DFT results

compound & symmetry & method & net spin moment [Bohr magnetons per atom] \\
\hline
CsFeI2Br & #12 & DFT-HSE06 & 0.80 \\